[hybrid DFT (HSE06)] tetragonal AgGaS₂(101)/tetragonal CuAlSe₂(101) heterojunction (remark: not checked against measurements): VBM of AgGaS₂ relative to CuAlSe₂ = -0.66 eV, CBM of AgGaS₂ relative to CuAlSe₂ = -0.69 eV
[r2SCAN+rVV10] cubic TiRu(111) grown on corundum-type Mg₄Nb₂O₉(0001): shortest nearest-neighbour distance across the interface = 2.00 Å, potential step due to the interface dipole = 1.28 eV